Task: estimate the r2SCAN with HSE06 band edges result for Ge vacancy in Lu2Ge2O7 (P-1) (site 2i at 0.3 0.33 0.73, in the growth that favours it most) (remark: further charges may be stable).
Answer: formation energy with Fermi level at valence band top (charge +4) 1.87 eV, formation energy with Fermi level at valence band top (charge +3) 1.36 eV, formation energy with Fermi level at valence band top (charge +2) 2.42 eV, formation energy with Fermi level at valence band top (charge +1) 3.98 eV, formation energy with Fermi level at valence band top (charge 0) 5.78 eV and formation energy with Fermi level at valence band top (charge -1) 8.35 eV

Q: What does r2SCAN+rVV10 with HSE06 band edges give for Te_Cd in ordered Cd₀.₂₅Zn₀.₇₅Te (P4̄3m, no. 215) (under the most favorable growth conditions for the defect) (remark: further charges may be stable)?
A: The formation energy with Fermi level at valence band top (charge +3) is 1.64 eV, the formation energy with Fermi level at valence band top (charge +2) is 1.01 eV, the formation energy with Fermi level at valence band top (charge +1) is 1.28 eV, the formation energy with Fermi level at valence band top (charge 0) is 1.84 eV, the formation energy with Fermi level at valence band top (charge -1) is 3.29 eV and the formation energy with Fermi level at valence band top (charge -2) is 4.70 eV.

Task: estimate the r2SCAN+rVV10 with HSE06 band edges result for N_Se in BaIn₂Se₄ (Fddd, no. 70) (32h site at (0.0, 0.09, 0.25)).
Answer: transition level above valence band (0/-1) 0.86 eV and transition level below conduction band (0/-1) 1.81 eV

Q: What does r2SCAN+rVV10 with HSE06 band edges give for V_In in AgIn₂AsS₂ (I4̄m2, no. 119) (remark: further charges may be stable)?
A: The transition level above valence band (+1/-1) is 0.58 eV and the transition level below conduction band (+1/-1) is 0.21 eV.